DFT results

compound, symmetry, system, method, substitution energy [eV]
V (vanadium), No. 229, "substitutional Sb, site fraction 1/32", DFT (r2SCAN), -0.88